First-principles data

According to r²SCAN, scandium gallium sulfide (Sc₆GaS₄) in Cmcm has a reflectance (450 nm) of 34 %, a reflectance (550 nm) of 51 %, a reflectance (633 nm) of 55 % and a reflectance (650 nm) of 55 %.

At the r²SCAN+rVV10 level, ClIZn in Cmmm shows an electron effective mass of 0.31 electron masses.

At the r²SCAN+rVV10 level, S₂Se₅Y₅ in C2/m (remark: metallic, and in good metals electrons carry most of the heat) shows a bulk over shear modulus of 2.01, a longitudinal sound speed of 4.99 km/s, a transverse sound speed of 2.73 km/s, a mean sound speed of 3.05 km/s, a Debye temperature of 311 K and a minimum lattice thermal conductivity of 0.69 W/(m K).

According to r²SCAN, Fe3Al4 in C2/m has a shear modulus of 89.8 GPa, a Young's modulus of 220 GPa, a Poisson ratio of 0.22, a density of 4.85 g/cm³, a hydrostatic bulk modulus of 132 GPa and a universal anisotropy index of 0.21.

According to r²SCAN, intermetallic Mg₆ZnIn in P4/mmm has an interband ε2 (3 eV) of 5.2 and an interband ε2 (5 eV) of 0.92.

According to HSE06, NaRu(CO3)2 in R-3 has a calculated band gap of 2.47 eV.

According to r²SCAN+U, CoMn₃Ni₂O₂₄P₆ in P1 has a magnetic moment of 0.00 μB per atom.

At the r²SCAN level, CuAu2GeSe4 in I-4 shows an absorption of a small sphere in water (400 to 700 nm) of 13 μm²/μm³ and an absorption of a small sphere in water (700 to 1350 nm) of 11 μm²/μm³.

At the r²SCAN level, AmBNa₂O₅ in Cmcm shows an electron density of states mass of 14 m_e, an effective density of conduction states at 300 K of 1.4e+21 per cm³, a distance to the next conduction band of its spin of 0.03 eV, a hole mass of 5.8 m_e, a hole density of states mass of 5.5 m_e and an effective density of valence states at 300 K of 3.2e+20 per cm³.

According to r²SCAN, Sr2Zn4Ge3Bi in P-4m2 has a reflectance (450 nm) of 57 %, a reflectance (550 nm) of 51 %, a reflectance (633 nm) of 51 % and a reflectance (650 nm) of 50 %.

According to r²SCAN, intermetallic BaAgIn₃ in Cmcm has a resistivity times mean free path along worst axis of 23.2 ×10⁻¹⁶ Ω m².

According to r²SCAN+U, calcium chromium fluoride (CaCrF₅) in C2/c has an electron density of states mass of 6.9 m_e, an effective density of conduction states at 300 K of 4.6e+20 per cm³, a distance to the next conduction band of its spin of 0.76 eV, a hole mass of 22 m_e, a hole density of states mass of 18 m_e and an effective density of valence states at 300 K of 1.9e+21 per cm³.

At the r²SCAN level, intermetallic CaSc₃ in P-6m2 shows a nearest neighbours (Sc–Sc) of 3.22 Å and a nearest neighbours (Ca–Ca) of 3.40 Å.

According to HSE06, Mg₂SSe in P-4m2 has a calculated least direct gap of 3.83 eV and a calculated band gap with spin-orbit coupling of 3.74 eV.

According to r²SCAN, lanthanum sulfide (La₃S₅) in P6₃/mcm has a mean Bader basin volume (La) of 20.1 Å³ and a mean Bader basin volume (S) of 26.3 Å³.

According to r²SCAN, intermetallic BaIr₂In₉ in P6/mmm has an absorption of a small sphere in water (400 to 700 nm) of 13 μm²/μm³ and an absorption of a small sphere in water (700 to 1350 nm) of 2.5 μm²/μm³.

At the r²SCAN+rVV10 level, barium aluminum telluride (Ba₃Al₂Te₆) in C2/c shows an electron effective mass of 0.86 electron masses.

At the r²SCAN+rVV10 level, Ba₄S₃Se in Cmmm shows an electrons per atom (filled shells, Ba 5p) of 6.0, a band centre from the valence band top (filled shells, Ba 5p) of -11.66 eV, an electrons per atom (filled shells, Se 4p) of 5.5, a band centre from the valence band top (filled shells, Se 4p) of -0.69 eV, an electrons per atom (filled shells, S 3p) of 5.5 and a band centre from the valence band top (filled shells, S 3p) of -0.83 eV.

According to r²SCAN+U, magnesium iron iridium oxide (MgFeIrO₆) in P-31c has a shear modulus of 87.9 GPa, a Young's modulus of 225 GPa, a Poisson ratio of 0.28, a density of 6.58 g/cm³, a hydrostatic bulk modulus of 167 GPa and a universal anisotropy index of 0.18.

At the r²SCAN level, intermetallic Hf₃Zr₄ in P6₃/m shows a plasma frequency of 3.59 eV, a rms Fermi velocity of 4.04 ×10⁵ m/s, a resistivity times mean free path of 16.6 ×10⁻¹⁶ Ω m², a lowest plasma frequency of 3.37 eV, a highest plasma frequency of 3.99 eV and a resistivity times mean free path along best axis of 12.6 ×10⁻¹⁶ Ω m².

At the r²SCAN+rVV10 level, lanthanum ruthenium telluride (La₄RuTe₃) in P2/c shows a calculated band gap with spin-orbit coupling of 0.00 eV.

At the r²SCAN+U shifted to the HSE06 gap level, triple perovskite Ba₃CoNb₂O₉ shows an onset of direct absorption at 1 per μm of 3.83 eV, a calculated onset above band gap of 0.58 eV, an onset of direct absorption at 10 per μm of 4.32 eV, a direct absorption at 589 nm of 0.00 per μm and an efficiency of an ideal solar cell 0.5 μm thick by direct absorption of 0.3 %.

At the r²SCAN level, intermetallic Sr₅Ca in Amm2 shows a nearest neighbours (Sr–Ca) of 4.19 Å and a nearest neighbours (Sr–Sr) of 4.19 Å.

At the r²SCAN level, Ba2Sr5Ca4 in C2/m shows an elastic constant (C44) of 10.1 GPa, an elastic constant (C55) of 7.6 GPa, an elastic constant (C66) of 2.3 GPa, an elastic constant (C15) of 2.1 GPa, an elastic constant (C25) of 4.8 GPa and an elastic constant (C35) of -5.6 GPa.